Computed values

Within r2SCAN+rVV10, Ni(111) on LaInO3(100) (orthorhombic perovskite structure) (remark: this method failed a lab check: a work of adhesion's change between two substrates) is found to have a work of separation (WoS) of 1.77 J/m^2, a metal–substrate work of adhesion W_a (not exceeding 2σ_metal) of 1.77 J/m^2 and an equilibrium wetting angle θ_eq of 106 degrees.
the Pnma NiSi(001)/I-42m Zr₃GeO₈(001) interface was studied in r2SCAN+rVV10 (remark: this method failed a lab check: work of separation), where its work of interfacial separation equals 1.82 J/m^2.
Within r2SCAN+rVV10, the Pm-3m SrZrO₃(110)/C2/m BaBiO₃(10-1) interface is found to have a work of interfacial separation of 2.24 J/m^2, a shortest nearest-neighbor distance across the interface of 2.07 angstrom and an interface dipole potential of -0.10 eV.
Within r²SCAN, C_As or C_P at the In₀.₅Al₀.₅As/InP(001) interface (areal density 1.43 × 10¹⁴ cm⁻²) is found to have an E(solute at interface) − E(solute in bulk InP) of -0.28 eV, an E(solute at interface) − E(solute in bulk In₀.₅Al₀.₅As) of 0.18 eV and a solute energy within In₀.₅Al₀.₅As referenced to that within InP of -0.46 eV.